DFT results

## low-cristobalite aluminium orthophosphate (#20)
LDA results
formation enthalpy: -2.9 eV per atom
observed: AlPO4 (phase not stated): formation enthalpy = -1733.8 kJ/mol (single crystal, 298 K)